Calculated properties

DFT-r2SCAN predicts that Hf36CuSi17C18 (No. 187) has a V/N of 15.5 Å³/atom.